Calculations on an m-ZrO2 (-111) slab in vacuum (P21/c, 6 cation layers) (each face with 2 H2O taken up, 2 Gd-for-Zr substitution plus 1 O vacancy per 44 Å² cell, dopants at the surface) with PBEsol on r2SCAN+rVV10 geometries (remark: not checked against measurements; sensitive to the arrangement of H) yield a vacuum-level step change ΔΔE_vac (doped minus undoped, dopant side minus opposite side) of -1.43 eV. With PBEsol on r2SCAN+rVV10 geometries, we obtain for a (0001) slab in vacuum with 7 cation layers cleaved from bulk wurtzite AlN (space group P6_3mc) (2×2 cell, 3 OH⁻ on the positive face and 3 H⁺ on the negative face, 1 Sc substituting Al per 33 Å² cell, dopants in the outermost cation layer of the negative face) (remark: not checked against measurements; sensitive to the arrangement of H) a change in the vacuum level difference across the slab relative to the undoped slab (positively polarised face minus negatively polarised face) of -0.10 eV. With PBEsol on r2SCAN+rVV10 geometries, we obtain for a polar o-phase (Pca21) HfO2 (111) film with 6 layers of metal ions and vacuum on both sides (polar axis c, with 1 × (OH⁻ added on the positive face and H⁺ added on the negative face), doped with 1 La for Hf and 1 interstitial H per 45 Å² cell, dopants in the outermost cation layer at the polarization's negative face) (remark: not checked against measurements; sensitive to the arrangement of H) a change in the vacuum level difference across the slab relative to the undoped slab (positively polarised face minus negatively polarised face) of 0.90 eV. With PBEsol on r2SCAN+rVV10 geometries, we obtain for a free-standing (111) film of 6 cation layers cut from polar orthorhombic (Pca21) ZrO2 (polar axis c, 1×2 cell, with 2 × (OH⁻ added on the positive face and H⁺ added on the negative face), doped with 1 Si for Zr per 92 Å² cell, dopants in the outermost cation layer at the polarization's negative face) (remark: not checked against measurements; sensitive to the arrangement of H) a change in the vacuum level difference across the slab relative to the undoped slab (positively polarised face minus negatively polarised face) of -0.26 eV.